Computed values

With PET-MAD-S 1.6 (machine-learned potential), we obtain for a V_Y (q = 0) center (next to 8 Cu and 4 Si) in Y2Cu3Si [Fmmm] (pure-element reservoirs, 36-atom supercell) a defect formation energy of 3.92 eV.

Calculations on GaSi2GeC3N [Pm] with PET-OMAD-S (machine-learned potential) yield a mean atomic volume of 10.9 Å³ per atom.

With LDA, we obtain for a neutral O interstitial in UWB4 [Cmmm] (24-atom cell) a near-Fermi-level density of states (DOS, window half-width ≈ 0.4 eV) of 0.815 states/eV per atom and a maximum spin magnetic moment on a single atom of 0.000 μB.

With r2SCAN, we obtain for a Ge_Al center in TiCuAl4 [I4/mmm] (25% Ge doping) a lattice parameter along the a axis of 6.250 angstrom, a lattice constant c of 5.539 angstrom, an average bond length at the dopant site (6 nearest neighbors) of 2.645 angstrom and a per-atom volume change ΔV/V0 of -2.503 %.

Calculations on a (001) slab of Cs2AgCl [Cmcm] (14.6 Å slab) with r2SCAN yield a theoretical smallest valence-to-conduction band gap at the same k-point of 0.167 eV.

With PBEsol, we obtain for an Ag_Nb center in rock-salt NbC [Fm-3m] (on 1 of 16 sublattice sites) a near-Fermi-level density of states (DOS, window half-width ≈ 0.4 eV) of 0.416 states/eV per atom.

Calculations on a neutral Sr vacancy in Sr4RuFe3O12 [P4/mmm] (40-atom cell) with r2SCAN yield a mean radial shift ⟨Δr⟩ of the defect's first neighbours (negative if inward) of 0.079 angstrom and a maximum displacement of a host atom from its unrelaxed position of 0.151 angstrom.

With HSE06, we obtain for a (110) slab of LuTaO4 [C2/m] (11.3 Å slab) a theoretical band gap Eg of 5.74 eV.

Calculations on TiV2Ir [Ama2] with PET-OMAD-S (machine-learned potential) yield a min. optical phonon freq. at Γ (imag. as negative) of 130.6 cm-1.

With r2SCAN+SOC, we obtain for Ta2Ru3In [P4/mmm] a near-Fermi-level density of states (DOS, window half-width ≈ 0.4 eV) of 0.748 states/eV per atom.

Calculations on RhPt4 [R-3m] with PET-OMAD-S (machine-learned potential) yield a min. optical phonon freq. at Γ (imag. as negative) of 46.34 cm-1.

With r2SCAN, we obtain for Li substituting for Cu (next to 6 Co and 6 Cu) in Co2AgCu2 [R3m] (1 in 14) a lattice parameter along the a axis of 2.591 angstrom, a lattice constant c of 32.68 angstrom, an average bond length at the dopant site (12 nearest neighbors) of 2.591 angstrom and a per-atom volume change ΔV/V0 of 0.288 %.